First-principles data

When Fe on Hf's site in monoclinic HfO2 (P21/c) (charge -2, spin 2, about C1 symmetry, nucleus: O with 2 Hf at 1.99 to 2.01 Å and 1 Fe at 2.15 Å, 2.15 Å from the atom with the most spin) is calculated with r2SCAN on HSE06 geometries, the quadrupole coupling eQVzz/h of ¹⁷O is -0.37 MHz and the net spin on the atom (in its Voronoi cell) is 0.061 electrons.

When the point defect Zr_i in monoclinic zirconium oxide (charge +1, spin 1/2, about C1 symmetry, nucleus: O with 5 Zr at 2.16 to 2.44 Å and 1 O at 2.45 Å, 2.44 Å from the atom with the most spin) is calculated with r2SCAN on HSE06 geometries, the quadrupole coupling eQVzz/h of ¹⁷O is -2.13 MHz and the net spin on the atom (in its Voronoi cell) is 0.011 electrons.

When interstitial H next to interstitial O in HfZrO4 (Pc) (polar orthorhombic phase, Hf and Zr in alternate (001) planes, charge 0, spin 1/2, about C1 symmetry, nucleus: O with 1 H at 0.99 Å, 1 Hf at 2.14 Å and 2 Zr at 2.22 to 2.39 Å, part of the defect, 2.3 Å from the atom with the most spin) is calculated with r2SCAN on HSE06 geometries (remark: this charge is never the stable one), the quadrupole coupling eQVzz/h of ¹⁷O is -4.61 MHz and the net spin on the atom (in its Voronoi cell) is 0.017 electrons.

When the C_O–Ge_Si complex in α-quartz silicon dioxide (P3_221) (charge -1, spin 1/2, about C1 symmetry, nucleus: O with 2 Si at 1.61 to 1.62 Å, 3.53 Å from the atom with the most spin) is calculated with r2SCAN on HSE06 geometries, the quadrupole coupling eQVzz/h of ¹⁷O is -5.35 MHz and the net spin on the atom (in its Voronoi cell) is 0.009 electrons.

When the point defect P_Si in tetragonal HfSiO4 (hafnium orthosilicate) (I4_1/amd) (charge -2, spin 1/2, about C1 symmetry, nucleus: O with 1 P at 1.80 Å and 2 Hf at 2.03 to 2.08 Å, 1.8 Å from the atom with the most spin) is calculated with DD-PBE0 on HSE06 geometries (remark: this charge is never the stable one; the sign means little, as η is near 1), the quadrupole coupling eQVzz/h of ¹⁷O is -2.97 MHz.

We ran r2SCAN on HSE06 geometries on the point defect C_O in α-aluminium oxide (charge +3, spin 1/2, about C1 symmetry, nucleus: O with 4 Al at 1.84 to 1.97 Å, 2.61 Å from the atom with the most spin) and found that its quadrupole coupling eQVzz/h of ¹⁷O is 2.12 MHz and its net spin on the atom (in its Voronoi cell) is 0.031 electrons.

We ran r2SCAN on HSE06 geometries on the point defect Mg_Ga in β-gallia (C2/m) (charge 0, spin 1/2, on the Ga site with 6 O at a mean 2.00 Å, about C1 symmetry, nucleus: O with 3 Ga at 1.84 to 1.96 Å, 3.05 Å from the atom with the most spin) and found that its quadrupole coupling eQVzz/h of ¹⁷O is 4.29 MHz and its net spin on the atom (in its Voronoi cell) is 0.037 electrons.

We ran r2SCAN on HSE06 geometries on the Va_O–H_i complex in A-type lanthanum(III) oxide (charge -2, spin 3/2, on the O site with 4 La at a mean 2.39 Å, about C3v symmetry, nucleus: O with 6 La at 2.68 to 2.83 Å, 6.52 Å from the atom with the most spin, mean of 3 alike) (remark: the ground state is unsure) and found that its quadrupole coupling eQVzz/h of ¹⁷O is 0.52 MHz and its net spin on the atom (in its Voronoi cell) is 0.010 electrons.